Calculated properties

When Ni_2/H:Si(100)-(2×1), each dimer atom singly H-capped (lowest-energy isomer located, incl. any surface reaction) is calculated with rev-vdW-DF2 (remark: the same calculation in r2SCAN+rVV10 missed its lab check; an atom lies within the surface; it reacts with the surface, and a lower structure may well be missing; the program warned about an electronic state), the binding energy per atom against free atoms (positive if bound) is 4.23 eV.
We ran one-shot HSE06 on r²SCAN+rVV10 orbitals and geometries on a self-supporting (011)-cut sheet of orthorhombic HfO2 (polar space group Pmn2_1, No. 31) made up of 5 layers of cations (indexed on a 3.4 × 5.1 × 3.8 Å cell, 1×2 cell, with 1 × (O²⁻ added on the positive face and O²⁻ taken off on the negative face) per 87 Å² cell) (remark: not checked against measurements; includes the effect of the field from its faces' net charge; it may have no barrier to the lower form; only metastable) and found that its excess energy per surface area (mean of both faces, relative to the crystal) is 1.187 J/m² and its energy relative to the bulk monoclinic (P21/c) phase is 458.1 meV per cation.